According to one-shot HSE06 on r²SCAN+rVV10 orbitals and geometries, a free-standing (-111) slab of monoclinic (P21/c) Hf0.5Zr0.5O2 with 6 cation layers (Hf and Zr in alternate planes, with 2 H2O taken up on each face, doped with 1 Sr for Hf and 1 O vacancy per 44 Å² cell, dopants in the second cation layer at the face with the higher vacuum level before doping) (remark: the same calculation in r2SCAN+rVV10 missed its lab check) has a segregation energy from the film's middle (negative if favorable) of -0.173 eV per Sr.
According to RPBE on rescaled r²SCAN geometries, diffusion of interstitial sulfur in niobium trialuminide (#139) (remark: not checked against measurements; reaching this path from the most stable site may cost more) has a migration barrier for diffusion in three dimensions (without zero-point energy) of 1.17 eV and a migration barrier for diffusion in three dimensions (with zero-point energy from r2SCAN) of 1.14 eV.
According to GGA-PBEsol, polar orthorhombic (Pca21) ZrO2 with Sn on 6.25% of the cation sites ((111) film at -2% biaxial strain, one quasi-random Zr30Sn2O64 cell, single domain, axis 1 the long one and 3 along the polarization as counted from fluorite) (remark: not checked against measurements) has a piezoelectric constant e33 of -2.19 C/m², a piezoelectric constant e31 of -1.46 C/m², a piezoelectric constant e32 of -1.98 C/m², a piezoelectric constant e15 of -0.19 C/m² and a piezoelectric constant e24 of 0.73 C/m².
According to HSE06 on r²SCAN geometries, an O atom (bonded to 3 In and 1 Zn; 3.76 Å from the defect) at an O vacancy (charge +2; the missing O was bonded to 1 In, 1 Ga and 1 Zn; nearest metals In at 2.2 Å, Ga at 2.3 Å, Zn at 2.4 Å, Zn at 3.2 Å and Zn at 3.3 Å) in amorphous multicomponent oxide with In, Ga and Zn cations in a mole ratio of 1:1:2 (remark: such values missed their lab check; a learned potential made the glass) has a quadrupole coupling C_Q of ¹⁷O of 3.45 MHz.
At the HSE level, a near-interfacial V_O center in the SiO2 (amorphous)/β-Ga2O3(-201) stack (0.4 Å into the amorphous SiO2 from interface 1, total charge +1, reaction: H in the O vacancy → the vacancy + H on a nearby anion) (remark: one path at one site in one model; an end point may not be fully relaxed; more than one step, with one saddle converged; the path dips below its start; not checked against measurements) shows a forward barrier of 2.72 eV.
At the HSE level, an Al vacancy near the interface of SiO2 on the polar faces of Al0.25Ga0.75N (1.4 Å into the Al0.25Ga0.75N from interface 2, the N face, (000-1), of Al0.25Ga0.75N against SiO2, at a site bonded to 4 N) (remark: one site in one model; the defect moves or rebonds away from this site) shows a net spin moment (charge state +3) of 0.00 μB and a shortest distance across the vacancy, N-N (charge state +3) of 1.27 Å.
At the r²SCAN molecular dynamics level, the recoil ejection of HfCl from the surface of reconstructed m-HfO2(001) (initially bare) with 2.8 per nm² of O→2 Cl substitutions (outward-normal kick to the whole HfCl group incl. shared ligands, 4 Hf-O, 1 Hf-Cl and 1 Cl-Hf bonds to the surface, Hf 3.39 Å below the highest atom, 1.06 nm² cell, 0 K, one trajectory, 17.78 eV recoil, departing fragment = kicked atoms plus ligands that stayed on them, minus any that broke away) (remark: may be off, as the trajectory didn't conserve energy well) shows a force pulling the departing fragment back (at 14.46 fs) of 7.22 eV/Å, a force pulling the departing fragment back (at 27.07 fs) of 7.53 eV/Å, a force pulling the departing fragment back (at 44.39 fs) of 5.33 eV/Å, a force pulling the departing fragment back (at 65.39 fs) of 3.55 eV/Å, a force pulling the departing fragment back (at 86.39 fs) of 3.21 eV/Å and a force pulling the departing fragment back (at 112.9 fs) of 2.08 eV/Å.
At the rev-vdW-DF2//r²SCAN+rVV10 level, the reaction N-Zr(NMe2)3* + N2H4 → N-Zr(NMe2)2(NHNH2)* + HNMe2 (co-reactant's ligand exchange; following N-H* + Zr(NMe2)4 → N-Zr(NMe2)3* + HNMe2; the grafted Zr is bonded to one NH and one NH2 of the surface) on β-phase Si3N4(0001) at coverages of 6.0 NH2 nm⁻² and 6.0 NH nm⁻² (simulation cell of area 1.50 nm²) (remark: r2SCAN+rVV10 missed its lab check on barriers) shows an activation barrier (from the adsorbed state) of 1.00 eV, a transition-state energy (relative to the separated reactants) of 0.18 eV and a reverse barrier (from the adsorbed products) of 0.39 eV.